DFT results

formula & theory & remark & activation energy for migration [eV] \\
\hline
diffusion of the pair of substitutional Ta and a vacancy on Al sites in bulk CsCl-type IrAl & DFT-r2SCAN & not checked against measurements & 4.38 \\